Computed values

## rhombohedral CoV2RuO6 (R3, #146)
r2SCAN results
remark: doubtful
lattice constant a: 4.930 Å
lattice constant c: 14.17 Å
density: 5.979 g/cm³
mean distance to the nearest neighbour: 1.934 Å
shortest distance from Co to its first shell of neighbours: 1.964 Å
longest distance from Co to its first shell of neighbours: 2.132 Å